DFT results

compound; symmetry; functional; remark; result
Cs2F6KW; Fm-3m; r2SCAN; -; density of states within about 0.2 eV of the Fermi level 1.632 states/eV per atom
Br4I2K2Te; I4/mmm; PBEsol; -; volume 36.2 Å³ per atom
Nb2PdSi2; Immm; r2SCAN; -; lowest optical phonon at the zone centre (negative if imaginary) 107.1 cm⁻¹
InGa7Sb8; F-43m; HSE06; -; volume 29.7 Å³ per atom
Cl5Cs2OTa; I4mm; HSE06; -; electron effective mass 1.78 electron masses
Ca2Ge3Mg2Si3; Pm; LDA; -; volume 22.3 Å³ per atom
C8PbSi7; P-4m2; optB88-vdW; doubtful; hole mass (harmonic mean over directions) 0.818 m_e
Kr; Pm-3n; CHGNet 0.3.0+D3(BJ) (machine-learned potential); without LO-TO splitting; highest zone-center phonon 55 cm⁻¹